Simulation summary

alpha-Al2O3 (space group R-3c), Ir on Al's site, charge -2, spin 1, about C3 symmetry, nucleus: Ir with 6 O at 2.13 to 2.32 Å, part of the defect and with the most spin / DD-PBE0 on HSE06 geometries (remark: transition-metal guests' couplings missed their lab check; this charge is never the stable one; much of the isotropic part may be the PAW potential's error; the PAW potential made test molecules' isotropic parts too large; the orbital term is left out, and may be large; the isotropic part lacks core polarization) / isotropic hyperfine constant a_iso of iridium-193 -159 MHz